Task: estimate the r²SCAN+rVV10 result for 2H-GdI2.
Answer: formation energy -1.53 eV/atom

Q: What does PBE give for URu2Sb (P63/mmc)?
A: The formation energy is -0.21 eV/atom.

Q: What does r2SCAN give for germanane (GeH) (P63mc, #186)?
A: The formation energy is 0.10 eV/atom.

Q: What does r2SCAN give for Y2Ni15Ag2 (R-3m)?
A: The formation energy is -0.10 eV/atom.

Task: estimate the r2SCAN result for AgAl3Ni2Sc3 (P-62m, #189).
Answer: formation energy -0.51 eV/atom

Task: estimate the PBE result for LaN2OTa perovskite (Imma, #74).
Answer: formation energy -1.92 eV/atom

Q: What does r2SCAN give for Chevrel-phase AgMo6S8?
A: The formation energy is -0.76 eV/atom.

Q: What does r²SCAN+rVV10 give for KN2Ta (P63/mmc, #194)?
A: The formation energy is -1.08 eV/atom.

Q: What does PBE give for LiLuO6Si2 (C2/c, #15)?
A: The formation energy is -2.91 eV/atom.

Task: estimate the r2SCAN result for ClIZr (R3m, #160).
Answer: formation energy -1.41 eV/atom

Task: estimate the r²SCAN+D4 result for BF7OS (R3m, #160).
Answer: formation energy -2.20 eV/atom

Q: What does r²SCAN+rVV10 give for EuOPbSr2 (P4/mmm, #123)?
A: The formation energy is -1.70 eV/atom.